1. interstitial H near the interface of Si2N2O on Si(001), 1.3 Å into the Si from interface 2, bonded to 2 Si at charge +1, bonded to 1 Si at charge -1: TASK (remark: one site in one model; shallow levels aren't counted) q(E$_{F}$ = E$_{VBM}$), Si 1 e, stable charge state with the Fermi level at the conduction band minimum of Si -1 e